Calculated properties

compound & symmetry & theory & remark & E_mix (ref. ScZrCoZn and ScZrNiZn, both P4mm) [meV atom⁻¹] \\
\hline
Sc2Zr2CoNiZn2 & I4mm & optB86b-vdW & doubtful: it includes the strain energy of another functional's geometry & -5.570 \\